First-principles data

| Crystal | Symmetry | System | Method | Remark | Isotropic ²⁹Si hyperfine coupling a [MHz] | Axial ²⁹Si hyperfine coupling b (A∥ = a + 2b) [MHz] |
|---|---|---|---|---|---|---|
| 4H-CSi | - | Si-site Pt (Pt_Si), 4H polytype, charge -1, spin 3/2, on the hexagonal site of Si, about C3v symmetry, nucleus: Si with 4 C at 1.84 to 1.90 Å, 3.09 Å from the atom with the most spin, mean of 6 alike | PBEsol on HSE06 geometries | the isotropic part lacks core polarization | -3.84 | -0.28 |
| diamond cubic Si | Fd3̄m, No. 227 | Pt-Se pair (Pt_Si–Se_Si), charge +1, spin 1/2, about C1 symmetry, nucleus: Si with 1 Pt at 2.32 Å and 3 Si at 2.33 to 2.41 Å, 2.32 Å from the atom with the most spin | r²SCAN on HSE06 geometries | sensitive to the k-mesh; rough, as it's sensitive to the k-mesh; the isotropic part lacks core polarization | -46.4 | -9.48 |